First-principles data

bare Si(001)-2×1, band of the Si-H stretch of SiH bonded to three Si (one mode per cell) at the reacting site after the step GeH4(g) → GeH3* + H* (at neighbouring atoms of two dimers in one row (bare Si and bare Ge)), 2.4 nm² cell by rev-vdW-DF2 (remark: the product may have lower forms) → mean length of the stretching bonds 1.508 Å
trimethylsilylated α-cristobalite SiO<sub>2</sub>(101) (2.4 OSiMe3/nm², 2.4 OH/nm²), band of the antisymmetric Si-O stretch of O bonded to two Si (the lower in wavenumber of 2 such; 3 modes per cell), 1.6 nm² cell by rev-vdW-DF2 (remark: one of several forms of this termination) → mean length of the stretching bonds 1.640 Å